Q: What does r2SCAN ΔSCF on r2SCAN+rVV10 geometries give for a C atom (in a molecule with no bond to the surface; bonded to 3 H and N; one of 4 alike) of intact adsorbed Hf(NEtMe)4 on α-cristobalite SiO2(101) with 4.9 single silanols per nm² (coverage 0.61 per nm²) (remark: not checked against measurements; at best metastable, as a reacted form is lower)?
A: The ΔBE(C 1s) relative to C bonded to 3 H and 1 N in Hf(NEtMe)4(g) is 0.06 eV, the initial-state contribution to the C 1s core-level shift relative to C bonded to 3 H and N in gas-phase Hf(NEtMe)4 is 0.41 eV and the screening part of the C 1s CLS (ref. C bonded to 3 H and N in TEMAH gas) is -0.35 eV.